Simulation summary

Crystal, Space group, System, Functional, Remark, Result
intermetallic MgLaGa2Al (100), "I-4m2, no. 119", 8.6 Å thick film, LDA, -, workfunction 4.04 eV
ordered GaP0.4As0.2Sb0.4 (010), "Imm2, no. 44", 8.1 Å thick film, HISS, -, electron affinity (EA) 3.84 eV
Hf6CN5, "R-3, no. 148", "neutral carbon-site vacancy (VC), periodic cell with 48 atoms", r2SCAN, -, mean density of states in a window of roughly ±0.4 eV centred on EF 0.248 states/eV per atom
lead palladium oxide (PbPdO2), "Imma, no. 74", "neutral lead-site vacancy (VPb), 32-site supercell, all Δμ = 0 relative to the elemental phases", TM, doubtful: it includes the strain energy of another functional's geometry, ΔEf 3.47 eV
titanium niobium germanide (Ti2NbGe6), "C222, no. 21", "(001) slab, 13.5 Å thick film", HSEsol, doubtful: it includes the strain energy of another functional's geometry, surface energy 2.01 J/m²
La2Pt4GeSi3, P-4m2, "neutral Pt-on-Si antisite (5-fold site), 30-atom cell", HSE06, -, mean density of states in a window of roughly ±0.4 eV centred on EF 0.366 states/eV per atom
In2Al5As6Sb, "Cm, no. 8", "tin dopant on an aluminum site (SnAl) (site 1 of 5), substituted fraction x = 1/10", HSE06, -, theoretical widest gap in the density of states around EF 1.014 eV; theoretical occupied-unoccupied gap 0.000 eV
Co2AgCu, R3m, -, r2SCAN+rVV10, -, mean density of states in a window of roughly ±0.2 eV centred on EF 0.527 states/eV per atom; average Fermi velocity 5.298 10⁵ m/s; electron spin polarization in an energy window around EF -49.03 %; maximum spin magnetic moment on a single atom 1.970 μ_B
iron nitride (Fe3N2), "Pnma, no. 62", -, PBEsol, -, mean density of states in a window of roughly ±0.4 eV centred on EF 0.840 states/eV per atom; electron spin polarization in an energy window around EF -20.52 %; maximum spin magnetic moment on a single atom 1.901 μ_B
Mg4Pt2Ga3, C2/m, -, LDA, doubtful: it includes the strain energy of another functional's geometry, formation energy from the elements -0.53 eV per atom
beryllium zinc sulfide (BeZnS2), -, "(010)-oriented slab, t_film ≈ 7 Å, surface ∥ parent {110}_cubic, outermost S → Te", r2SCAN, -, electron affinity (EA) 3.03 eV
SrRh2SiAs, I4mm, "(100) surface, 6.2 Å film", PBEsol, -, workfunction 3.82 eV
Ag3BrI2 (100), "Imm2, no. 44", 11.3 Å thick film, r2SCAN+D4, -, electron affinity (EA) 4.18 eV
As2OS2, P1, "sheet, 2 layers", r2SCAN-L, -, electron affinity (EA) 3.86 eV
potassium lanthanum titanium oxide (KLaTi2O6), "Imm2, no. 44", "phosphorus dopant on an oxygen site (PO) (site 2 of 3), substituted fraction x = 1/24", DD-RSH-CAM, -, theoretical widest gap in the density of states around EF 2.269 eV; theoretical occupied-unoccupied gap 2.269 eV; net spin magnetic moment per cell 1 μ_B; maximum spin magnetic moment on a single atom 0.480 μ_B
intermetallic HfTa4Nb5 (101), "P4/mmm, no. 123", 12.9 Å thick film, r2SCAN+D3(BJ)-ATM+SOC, -, workfunction 3.73 eV
intermetallic TiTa2Nb2 (100), "C2/m, no. 12", 6.7 Å thick film, PET-OMat-S (machine-learned potential), -, surface energy 2.51 J/m²
NaCaClBr2, Cmcm, "Te substituting for Br, 1 in 12", HSE06, -, theoretical widest gap in the density of states around EF 2.369 eV; theoretical occupied-unoccupied gap 2.035 eV; net spin magnetic moment per cell 1 μ_B; maximum spin magnetic moment on a single atom 0.644 μ_B
ordered In0.5Ga0.5As, "Pmc21, no. 26", -, r2SCAN, -, volume 25.5 Å3/atom
Al2Se3, I41md, "neutral Al vacancy, 30-atom cell", MS1, doubtful, net spin magnetic moment per cell 0.334 μ_B; maximum spin magnetic moment on a single atom 0.073 μ_B
GaSn2Bi, I-42d, "(110) surface, 4.5 Å film", WC, -, workfunction 4.03 eV
intermetallic HfIrCoAl (110), "F-43m, no. 216", 8.7 Å thick film, optB86b-vdW, doubtful: it includes the strain energy of another functional's geometry, surface energy 2.21 J/m²
titanium vanadium indium carbide (TiV3In2C2), "P3m1, no. 156", -, mBEEF, -, mean density of states in a window of roughly ±0.4 eV centred on EF 0.603 states/eV per atom
Sr3PbO4, Pm-3m, -, LDA, doubtful: it includes the strain energy of another functional's geometry, SrO–PbO mixing energy (Fm-3m endmembers as reference) -37.04 meV atom⁻¹